Computed values

## quartz (SiO2) (space group #154), interstitial lithium next to a carbon-for-oxygen substitution, charge 0, spin 1/2, about C1 symmetry, nucleus: O with 2 Si at 1.61 to 1.62 Å, 2.81 Å from the atom with the most spin
PBEsol on HSE06 geometries results
¹⁷O hyperfine coupling (Axx + Ayy + Azz)/3: -8.86 MHz
¹⁷O dipolar hyperfine coupling T (A∥ = a_iso + 2T): -4.83 MHz
¹⁷O quadrupole coupling constant: -4.88 MHz
N↑ − N↓ in the atom's Voronoi cell: 0.030 electrons

## monoclinic HfO2 (space group P21/c), La on Hf's site next to W on Hf's site, charge 0, spin 1/2, about C1 symmetry, nucleus: La with 7 O at 2.25 to 2.44 Å, part of the defect, 3.36 Å from the atom with the most spin
DD-PBE0 on HSE06 geometries results
N↑ − N↓ in the atom's Voronoi cell: 0.001 electrons